According to r2SCAN, ZnInPS (R3m) has a volume of 22.9 Å³ per atom.
According to r2SCAN+U, NaSr₉Fe₅Mo₅O₃₀ (C2) has a formation energy of -2.49 eV per atom.
At the DD-r2SCANH with spin-orbit coupling level, Mg2TeSe (R3m) shows a theoretical band gap of 3.14 eV.
According to HSE06, scheelite-type barium tungstate has a theoretical least direct gap of 6.47 eV, a density of 6.29 g/cm³ and an energy above competing phases of -113 meV/atom. Measurements on BaWO4 (I41/a) find a density of 6.4 g/cm³ (tetragonal).
At the LDA level, Zr6CN (P-31c) shows a volume of 17.7 Å³ per atom.
According to r2SCAN, ZrPd6Cu (P4/mmm) has a magnetic moment of 0.00 μB per atom.
According to r2SCAN, Sr₂Bi₂O₂S₃ (C2/m) has a shear modulus of 25 GPa and a Young's modulus of 63 GPa.
At the r2SCAN+U level, RbGdW2O8 (C2/c) shows a shear modulus of 46 GPa and a Young's modulus of 121 GPa.
At the r2SCAN level, FeB2O4 (P21/c) shows a magnetic moment of 0.00 μB per atom.
At the r2SCAN level, Sc3CuO (Cmcm) shows a shear modulus of 54 GPa and a Young's modulus of 140 GPa.
According to r2SCAN, DyCu₄Ga₈ (I4/mmm) has a density of 8.19 g/cm³, an energy above competing phases of 55 meV/atom and a states at Fermi level of 0.28 per eV per atom.
According to r2SCAN, Y₁₆Al₁₅SiO₄₈(111̄) (P1̄) has a surface energy of 1.42 J/m².